CsMn2P2 (space group I4/mmm), (101) surface, 7.4 Å film by DFT-LDA (remark: doubtful: it includes the strain energy of another functional's geometry) => surface energy γ 1.11 J m⁻²
ordered Ta0.5Nb0.5N (space group Imm2), (100) surface, 7.3 Å film by rev-vdW-DF2 (remark: doubtful: it includes the strain energy of another functional's geometry) => surface energy γ 3.41 J m⁻²
AlVO3 (space group R-3), (0001) surface, 18.2 Å film by DFT (PBE) (remark: doubtful: it includes the strain energy of another functional's geometry) => surface energy γ 1.64 J m⁻²
AuCuIn8 (space group C222), (010) surface, 11.9 Å film by DFT-LDA (remark: doubtful: it includes the strain energy of another functional's geometry) => surface energy γ 0.65 J m⁻²
LaRuSi3 (space group I4mm), (100) surface, 4.3 Å film by rev-vdW-DF2 (remark: doubtful: it includes the strain energy of another functional's geometry) => surface energy γ 1.54 J m⁻²
EuGe2-type CaSi2, (11-20) surface, 3.9 Å film by DFT (PBEsol) (remark: doubtful: it includes the strain energy of another functional's geometry) => surface energy γ 0.97 J m⁻²
alpha-cristobalite SiO2 (space group P43212), (100) surface, 5.0 Å film by MACE-MPA-0 (machine-learned potential) => surface energy γ 0.66 J m⁻²; vs experiment: SiO2 (amorphous): mean surface energy = 0.27 J/m² (surface enthalpy)
ordered Ga0.5Al0.5P0.5As0.5 (space group P3m1), (11-20) surface, 5.9 Å film by DFT (PBEsol) => surface energy γ 0.79 J m⁻²
NaCl-type BiSc, (110) surface, 12.6 Å film by PET-OMAD-S (machine-learned potential) => surface energy γ 0.99 J m⁻²
rutile VO2 (space group P42/mnm), (100) surface, 9.2 Å film by DFT (PBE) => surface energy γ 0.46 J m⁻²
InGaZnO4 (space group R3m), (11-20) surface, 6.6 Å film by PBE+D3(BJ) (remark: doubtful: it includes the strain energy of another functional's geometry) => surface energy γ 1.25 J m⁻²
B20 MnSi (space group P2_13), (001) surface, 6.7 Å film by DFT-LDA (remark: doubtful: it includes the strain energy of another functional's geometry) => surface energy γ 2.75 J m⁻²
HfSiO4 (space group F-43m), (110) surface, 5.9 Å film by DFT (PBE) => surface energy γ 0.50 J m⁻²
Ag3Sb (space group Pmmn), (100) surface, 4.8 Å film by DFT (PBE) (remark: doubtful: it includes the strain energy of another functional's geometry) => surface energy γ 0.42 J m⁻²
Ru3Ga (space group P63/mmc), (0001) surface, 6.5 Å film by BLYP (remark: doubtful: it includes the strain energy of another functional's geometry) => surface energy γ 1.00 J m⁻²
NbHfCN (space group P3m1), (11-20) surface, 7.7 Å film by SevenNet-l3i5 (machine-learned potential) => surface energy γ 2.45 J m⁻²
AlGa2AsSb2 (space group P3m1), (11-20) surface, 4.3 Å film by PET-OMat-S (machine-learned potential) => surface energy γ 0.39 J m⁻²
TaAsP (space group C2/m), (100) surface, 15.9 Å film by DFT (PBE) (remark: doubtful: it includes the strain energy of another functional's geometry) => surface energy γ 1.54 J m⁻²
GaBP2 (space group R3m), (11-20) surface, 5.3 Å film by DFT (PBEsol) => surface energy γ 0.92 J m⁻²
ordered Hf0.5Zr0.5N (space group R-3m), (10-10) surface, 3.7 Å film by r2SCAN meta-GGA (remark: doubtful: it includes the strain energy of another functional's geometry) => surface energy γ 2.67 J m⁻²
MnP-type NiSi, (100) surface, 7.6 Å film by DFT (PBEsol) => surface energy γ 2.42 J m⁻²
PtNiAl2 (space group P21), (100) surface, 9.5 Å film by r2SCAN meta-GGA (remark: doubtful: it includes the strain energy of another functional's geometry) => surface energy γ 1.70 J m⁻²
PtAuSn8 (space group C222), (010) surface, 11.8 Å film by PET-MAD-S 1.6 (machine-learned potential) => surface energy γ 0.39 J m⁻²
Ta2Mo2CN (space group I-4m2), (100) surface, 8.7 Å film by DFT (PBE) (remark: doubtful: it includes the strain energy of another functional's geometry) => surface energy γ 2.14 J m⁻²